Calculated properties

trigonal NbTaGe in #156 was studied in PBEsol, where its V/N equals 18.0 A^3/atom.
orthorhombic Sb2V2P3Cl3 in #25 (under 2 GPa) was studied in PBEsol, where its V/N equals 20.5 A^3/atom.
Within LDA, Pb5S4Se in I4/mmm (at 1.5 GPa) is found to have a V/N of 25.0 A^3/atom.
Within GFN1-xTB (tight binding), Ga2PAs in P3m1 (at 3 GPa) is found to have a V/N of 22.2 A^3/atom.
orthorhombic Hf3Mg2Ba3Sb10 in #38 was studied in PET-MAD-S 1.6 (machine-learned potential), where its V/N equals 28.0 A^3/atom.
cubic perovskite SnMgO3 was studied in PBEsol, where its V/N equals 12.6 A^3/atom.
Within r2SCAN+rVV10, tetragonal SnMgO2 in #129 is found to have a V/N of 16.9 A^3/atom.
Within PET-OMat-S (machine-learned potential), orthorhombic ordered Hf0.25Zr0.25Ti0.5O2 in #47 (under biaxial strain of -1% in the (001) plane) is found to have a V/N of 11.7 A^3/atom.
Within PET-OMat-S+D3(BJ) (machine-learned potential), monoclinic RuO4 in #15 (under 2 GPa) is found to have a V/N of 14.1 A^3/atom.
trigonal Zn6SSe3Te2 in #156 was studied in LDA, where its V/N equals 23.1 A^3/atom.
Cd3ZnTe4 in P-43m was studied in r2SCAN, where its V/N equals 33.2 A^3/atom.
Within Stillinger-Weber (force field), rhombohedral ordered ZnSe0.4Te0.6 in #160 is found to have a V/N of 26.1 A^3/atom.